r²SCAN on HSE06 geometries predicts that Cd on Ge's site in rutile GeO2 (P42/mnm) (charge -1, spin 1/2, about D2h symmetry) has an integrated spin density summed over all Cd sites of 0.18 electrons, an integrated spin density summed over all Ge sites of -0.01 electrons and an integrated spin density summed over all O sites of 0.83 electrons.
DD-PBE0 on HSE06 geometries predicts that Cd on Ga's site next to Zn on Ga's site in wurtzite GaN (P63mc) (charge 0, spin 1, about C1 symmetry) has an integrated spin density summed over all Cd sites of 0.07 electrons, an integrated spin density summed over all Ga sites of -0.04 electrons, an integrated spin density summed over all N sites of 1.94 electrons and an integrated spin density summed over all Zn sites of 0.04 electrons.
DD-PBE0 on HSE06 geometries predicts that Cd replacing Sn (CdSn) in rutile SnO2 (defect charge +1, electron spin 3/2, point symmetry ~C1) has an integrated spin density summed over all Cd sites of 0.15 electrons, an integrated spin density summed over all O sites of 2.90 electrons and an integrated spin density summed over all Sn sites of -0.04 electrons.
DD-PBE0 on HSE06 geometries gives Cd replacing Hf (CdHf) in monoclinic HfO2 (defect charge -1, electron spin 1/2, point symmetry ~C1) (remark: this charge is never the stable one) an integrated spin density summed over all Cd sites of 0.02 electrons, an integrated spin density summed over all Hf sites of -0.03 electrons and an integrated spin density summed over all O sites of 1.01 electrons.